First-principles data

When the third transition state in the aqueous cleavage of the Zr-N bond of ZrF3-NHZr(OH)3 (a cluster model of the oxidised surface of a nitride of Zr) by HF2⁻ (3 further explicit waters, etchant at 1 mol/L, a path on which the metal first binds the new group; at this point: Zr-N breaks) is calculated with ωB97M-V/SMD//B3LYP-D4, the Wiberg index of the scissile Zr–N bond to the leaving group is 0.08.

We ran r2SCAN meta-GGA on B on Ni's site in amorphous Ni55W45 (mean over sites) (remark: this method missed its lab check; a learned potential made the glass; some hops differ from the host atom's; only 2 sites gave a value; sites were chosen for an easy hop of the host's atom) and found that its difference in vacancy-mediated diffusion activation energy from Ni self-diffusion, taken as barrier difference less vacancy binding energy is -0.53 eV.

We ran HSE06 hybrid DFT on Pb on Be's site in wurtzite BeO in P63mc and found that its dNN(Pb–O) at q = +2 is 1.98 Å, its Pb displacement from the ideal lattice site, charge state +2 is 0.05 Å, its dNN(Pb–O) at q = +1 is 2.07 Å, its Pb displacement from the ideal lattice site, charge state +1 is 0.02 Å, its dNN(Pb–O) at q = 0 is 2.16 Å and its Pb displacement from the ideal lattice site, charge state 0 is 0.07 Å.

When one impact of a neutral 25 eV Ar atom on α-cristobalite SiO2(101) with 4.9 single silanols per nm², after adding 2.5 HCl per nm² (incident along the normal, on a line that passes 1.64 Å from O 0.3 Å below the top and 1.97 Å from H at the top, slab at 0 K, depths below the host's highest atom, negative above it) is calculated with r2SCAN molecular dynamics (remark: the total energy wasn't well conserved; one trajectory, not a mean), the E_kin of the projectile at 427.7 fs is 0.66 eV.

We ran r2SCAN-D4/SMD//B3LYP-D4 on the aqueous wet-etch step in which water, with help from H3PO4, breaks the Si-O bond of the low-k OSG model Si(CH3)(OH)2-OH (microsolvated by 3 extra waters, 1 mol/L etchant, associative route) (remark: this method missed its lab check) and found that its free energy of the pre-reaction complex with respect to the isolated reactants at 25 °C is 9.8 kJ/mol, its ΔG(INT) vs. separated reactants (adduct, 25 °C) is 73.7 kJ/mol, its Gibbs free energy of TS2 (Si–O bond cleavage with 2 H transfers) relative to the separated reactants at 25 °C is 71.4 kJ/mol and its free energy of the product complex with respect to the isolated reactants at 25 °C is 10.4 kJ/mol.

When a Ca–Li defect pair (Ca_Ga–Li_Ga) in GaN (charge -2, spin 1/2, about Cs symmetry, nucleus: Ga with 4 N at 1.94 to 1.96 Å, 3.35 Å from the atom with the most spin) is calculated with HSE06 hybrid DFT (remark: the isotropic part lacks core polarization), the Fermi contact term for ⁶⁹Ga is -6.04 MHz and the Ga-69 dipolar hyperfine constant A_dip (A∥ = A_iso + 2A_dip) is 0.48 MHz.

When an H atom (neighbours In at 1.89 Å (which has 4 O), In at 1.91 Å (4 O); nearest O at 2.78 and 2.85 Å) at an O vacancy holding one H (charge 0; as H on metal; the missing O was bonded to 3 In; nearest metals In at 2.1 Å, In at 2.2 Å, In at 2.3 Å, Ga at 3.0 Å and Zn at 3.4 Å) in amorphous indium gallium zinc oxide with an atomic ratio of In:Ga:Zn = 4:2:3 is calculated with LAK on r2SCAN geometries (remark: not checked against measurements; a learned potential made the glass; it may ionize in a larger cell; this form is never the stable one in HSE06), the ¹H isotropic hyperfine coupling constant is 26.5 MHz, the smallest-magnitude principal value of the ¹H hyperfine tensor is 23.7 MHz, the principal ¹H hyperfine coupling constant of intermediate magnitude is 24.4 MHz and the largest-magnitude principal value of the ¹H hyperfine tensor is 31.5 MHz.

We ran TASK on a Ge vacancy near the interface of HfO2 on Ge(001) (7.5 Å into the Ge from interface 1, the upper (001) face of Ge against HfO2, at a site bonded to 4 Ge) (remark: one site in one model; not converged with the cell's size; the same calculation in HSE06 missed its lab check) and found that its (-1/-2) charge transition level above the Ge VBM is 0.38 eV and its (-2/-3) charge transition level above the Ge VBM is 0.70 eV.

When an O atom (of a hydroxyl; neighbours Zn at 2.03 Å (which has 3 O), In at 2.23 Å (6 O); H at 0.985 Å; 0.98 Å from the defect) at interstitial H (charge +1; as a hydroxyl; nearest metals Zn at 2.4 Å, In at 2.6 Å, Zn at 2.8 Å, Ga at 3.2 Å and Ga at 3.4 Å) in amorphous indium gallium zinc oxide with an atomic ratio of In:Ga:Zn = 3:2:1 is calculated with HSE06 on r2SCAN geometries (remark: such values missed their lab check; a learned potential made the glass; the sign means little, as η is near 1), the ¹⁷O quadrupole coupling C_Q (eQV_zz/h) is 5.35 MHz and the quadrupolar asymmetry is 0.78.

We ran r2SCAN+rVV10//rev-vdW-DF2 on the reaction SiH3Cl* → SiH2Cl* + H* on Si-terminated NiSi2(111) precovered with 1.7 PF3 per nm² (1.15 nm² cell) (remark: the same calculation in rev-vdW-DF2 missed its lab check on clean surfaces' barriers) and found that its ETS − EIS, with the adsorbed reactant as initial state is 0.59 eV, its ETS relative to the gas-phase reactant is 0.29 eV and its transition-state destabilisation relative to the clean surface, both energies referenced to the gas (positive = less stable) is 0.03 eV.

When the reaction GeH3(g) + H* → GeH4(g) (abstraction by a radical) at a surface Ge atom on H-covered Ge(001)-2×1 (2.56 nm² cell) is calculated with HSE06-D3(BJ)//r2SCAN+rVV10 (remark: r2SCAN+rVV10 missed its lab check on barriers; no saddle was found; the barrier from the intact adsorbed state is unknown), the Ea,overall incl. desorption (largest energy increase from any state to a later one) is 0.35 eV.

We ran r2SCAN meta-GGA on an O atom (bonded to 3 In and 1 Zn; 3.36 Å from the defect) at interstitial H (charge -1; as a hydroxyl; nearest metals Zn at 2.6 Å, In at 2.9 Å, In at 2.9 Å, Ga at 3.0 Å and In at 3.1 Å) in amorphous indium gallium zinc oxide with an atomic ratio of In:Ga:Zn = 3:1:1 (remark: not checked against measurements; a learned potential made the glass; it may ionize in a larger cell; metals trap two of the electrons, and in HSE06 such forms are almost never as stable as charge +1; without the cell's charged background, about 0.2 eV higher per unit of positive charge; with the core hole its sign may differ) and found that its O 1s BE shift (initial state only) vs. mean O BE of the defect-free film is 0.00 eV and its initial-state oxygen 1s core-electron binding energy minus that of the same atom without the defect is -0.46 eV.